First-principles data

| Formula | Symmetry | System | Functional | Remark | Result |
|---|---|---|---|---|---|
| wurtzite AlN with Mg on 16.7% of the cation sites and Ge on 16.7% of the cation sites | - | stress-free, one quasi-random Al32Mg8Ge8N48 cell, lowest unconstrained path found for polarization reversal in 48 formula units | HSE06 on r2SCAN+rVV10 geometries | - | calculated bandgap (at the transition state) 3.4 eV |
| amorphous 1:3:6 indium-gallium-zinc oxide | - | O atom (bonded to 1 In and 2 Ga; 2.63 Å from the defect) at interstitial H (charge -1; as a hydroxyl; nearest metals Zn at 2.3 Å, Zn at 2.5 Å, Ga at 2.6 Å, Ga at 2.6 Å and Zn at 2.7 Å) | HSE06 on r2SCAN geometries | such values missed their lab check; a learned potential made the glass; it may ionize in a larger cell; metals trap two of the electrons, and in HSE06 such forms are almost never as stable as charge +1 | NQCC C_Q for ¹⁷O 5.32 MHz |
| α-AlF3(01-12) at its sixfold site | - | ligand transfer F* + Ga(NMe2)3 → NMe2* + GaF(NMe2)2, which hands NMe2 to a top Al atom (originally bonded to 6 F), 1.92 nm² cell | r2SCAN+rVV10 | not checked against measurements | E_ads of the reactant prior to reaction (more negative = stronger binding) -3.50 eV; overall reaction energy, separated reactants to separated products 0.55 eV; reaction energy to the adsorbed products, referenced to the separated reactants, excluding desorption -2.36 eV; product desorption energy 2.90 eV; E_rxn for the most stable form of the surface found, isolated reactants to isolated products 0.37 eV |
| gaseous GaMe2(tBu) | - | name: (tert-butyl)dimethylgallium | G0W0@ωB97X-D3(BJ)//ωB97X-D3(BJ) | - | binding energy of occupied level 1 counted down from the HOMO, degenerate levels counted once 8.7 eV |
| cubic ScAl | Pm-3m | W_Al, rich limits set by the pure elements or spontaneous vacancies, ignoring other compounds | PBEsol on r2SCAN geometries | not checked against measurements | heat of solution of bulk tungsten at the Sc-rich limit -0.30 eV; heat of solution of bulk tungsten at the Al-rich limit 0.64 eV |
| I adatom on Si-terminated RhSi(011) (MnP type, b < a < c setting) with 8.8 Cl nm⁻² preadsorbed | - | 1.58 nm² cell | RPBE//rev-vdW-DF2 | the same calculation in rev-vdW-DF2 missed its lab check on clean surfaces | binding energy to the surface (negative if bound) -0.99 eV; shift in adsorption energy vs. the clean surface (positive if weaker) 0.92 eV |
| organosilicate glass (SiCOH) with CH2 as a quarter of its bridges (modelled as Si32C16O48H32) | - | reaction Si-C + H2S → Si-SH + H-C of one molecule with one Si-C bond, at one 1.85 Å bond picked for a low transition state, with the attacked Si bonded to 2 O and 2 C, and the leaving C to 2 H and 2 Si at angles of 106°, 111° and 114° to the bond | transition-state theory on r2SCAN+rVV10 | not checked against measurements; the glass is a bond-switching model; may be several orders of magnitude too high; no tunnelling or back reaction | intrinsic rate constant at 25 °C with the molecule in place at the bond (log10 of the value in s⁻¹) -27.2; base-10 logarithm of the per-bond reaction rate in s⁻¹ under equilibrium with the gas phase (p = 1 bar, T = 25 °C) -27.2 |
| SiH3N(CH3)2 on silicon-terminated tetragonal WSi2(112) with a pre-existing CH3 coverage of 4.8 per nm² | - | 1.24 nm² cell | rev-vdW-DF2 | - | C–N bond length in the adsorbate 1.45 angstrom; N–Si bond length in the adsorbate 1.72 angstrom; longest silicon-hydrogen bond length in the adsorbate 1.51 angstrom |
| BaZrO3 (perovskite, 8 f.u. cell, 1 Cd in place of Ba) | - | stress-free, space group Pm, pseudocubic axes a ≤ b ≤ c | PBEsol | not checked against measurements; the cell is polar, so this may be a frozen ferroelectric's response; includes local shifts around the defects | ionic polarization calculated from formal charges 10.4 μC/cm² |
| clean (0001) surface of hexagonal La2O3 | - | surface O atom (bonded to 4 La; 0.9 Å below the adsorbate-free surface's top heavy atom) beside reacted HCl (split into Cl (on La) and H (on O)), coverage 0.83 per nm² | r2SCAN on r2SCAN+rVV10 geometries | other products may be lower; a little less sure, as it converged slowly | Bader charge on core-ionised O, counting the hole's positive charge -0.85 e |
| Σ17 (530)[001] symmetric tilt boundary in bcc molybdenum containing aluminum impurities | - | substituting for Mo, 3.46 solute atoms per nm² | r2SCAN + Landauer transport | this method missed its lab check on pure metals' clean boundaries; may not be converged | solute contribution to the specific grain boundary resistance 0.256 fΩ m²; area-normalized resistance 1.12 fΩ m²; 1 − T̄ (T̄ = mean electron transmission probability) 57.2 %; Landauer conductance divided by cross-sectional area 0.5127 ×10¹⁵ S/m² |
| amorphous gallium-zinc oxide (1:2 Ga:Zn) | - | Zn atom (neighbours O at 1.93 and 1.97 Å; H at 1.64 Å; nearest metal Zn at 2.78 Å; 1.58 Å from the defect) at an O vacancy holding one H (charge 0; as H on metal; the missing O was bonded to 4 Zn; nearest metals Zn at 1.5 Å, Zn at 1.6 Å, Zn at 1.8 Å, Zn at 2.4 Å and Zn at 3.5 Å) | r2SCAN | not checked against measurements; a learned potential made the glass; the isotropic part lacks core polarization; this form is never the stable one in HSE06 | isotropic ⁶⁷Zn hyperfine coupling constant -26.4 MHz; principal ⁶⁷Zn hyperfine coupling constant of smallest magnitude -12.7 MHz; intermediate-magnitude principal component of the zinc-67 hyperfine interaction -30.8 MHz; largest-magnitude principal value of the ⁶⁷Zn hyperfine tensor -35.7 MHz |